Simulation summary

Task: estimate the harmonic transition-state theory on r2SCAN+rVV10//rev-vdW-DF2 result for the reaction AlH3(N(CH3)3)* → AlH2(N(CH3)3)* + H* on Ir(111) precovered with 3.1 acac per nm² (1.61 nm² cell, acac: acetylacetonate) (remark: the same calculation in rev-vdW-DF2 missed its lab check on clean surfaces' barriers; a bond is so stretched that an adsorbate may be little more than its pieces; the layer rearranges into a higher form than its reference, and a lower one may exist; an adsorbed state may be short-lived; it may split as it lands; the layer has a lower arrangement that the search missed; the search may have missed a lower arrangement of the layer; may be too fast, as any rise to the separated fragments isn't counted).
Answer: 200 °C forward rate constant, log10(k/s⁻¹) 10.5, 300 °C forward rate constant, log10(k/s⁻¹) 11.0 and 400 °C forward rate constant, log10(k/s⁻¹) 11.4